Calculated properties

1. SF$_4$ adsorbed on the clean Mo(110) surface, coverage 0.89 per nm², intact: r²SCAN+rVV10 (remark: at best metastable, as a reacted form is lower in r2SCAN+rVV10) shortest bond from adsorbate F to surface Mo 2.35 Å, largest change in S-F bond length on adsorption 0.121 Å